RPBE ΔSCF on r2SCAN+rVV10 geometries predicts that a P atom (bonded to 4 W of the surface) of reacted PCl3 (split into P (on W) and 3 × Cl (on W)) on bare W(110) (coverage 0.88 per nm²) (remark: not checked against measurements; other products may be lower) has a shift in P 2p3/2 core ionisation energy (binding energy plus adsorbate-free surface work function) relative to phosphorus attached to 3 Cl in PCl3 gas of -6.69 eV.